First-principles data

Within PBEsol, BiCoO3 in R3c (+2% biaxial strain in the (0001) plane, other dimensions held) (remark: doubtful: the average over energy may be far from the value at the Fermi level itself, and can even change the other way) is found to have a density of states within about 0.2 eV of the Fermi level of 0.352 states/eV per atom.
Within SCAN, orthorhombic NbTaSi4 in F222 is found to have a density of states within about 0.2 eV of the Fermi level of 0.281 states/eV per atom.
MnVO3 in R-3 (at 1.5 GPa) was studied in PBEsol (remark: doubtful), where its density of states within about 0.2 eV of the Fermi level equals 0.391 states/eV per atom and its spin polarisation near the Fermi level equals -83.29 %.
A nanosheet of VWS2Se2 was studied in MS2, where its density of states within about 0.2 eV of the Fermi level equals 0.522 states/eV per atom.
Within r²SCAN, orthorhombic VNbO4 in Cmmm (remark: doubtful: the cells may be in different spin or electronic states, so their differences needn't come from the stated change) is found to have a density of states within about 0.2 eV of the Fermi level of 0.234 states/eV per atom and a spin polarisation near the Fermi level of 92.19 %.
hexagonal Ag4InBi in P-6m2 (at a pressure of 8 GPa) was studied in PBEsol, where its density of states within about 0.2 eV of the Fermi level equals 0.311 states/eV per atom.
Within PBE, B2 ZrRu in Pm-3m (+1.2% biaxial strain in the (001) plane) is found to have a density of states within about 0.2 eV of the Fermi level of 0.332 states/eV per atom, a mean Fermi velocity of 6.227 10⁵ m/s, an energy relative to the unstrained cell of 6.057 meV/atom and a mean in-plane stress, positive in tension of 4.601 GPa.
hexagonal Sc3In2Ga3 in P-6m2 (uniaxially strained by +2% along [0001]) was studied in revPBE, where its density of states within about 0.2 eV of the Fermi level equals 0.829 states/eV per atom.